formula, symmetry, theory, lowest optical phonon at the zone centre (negative if imaginary) [cm⁻¹]
ThPd2H2, P6/mmm, PBEsol, 57.01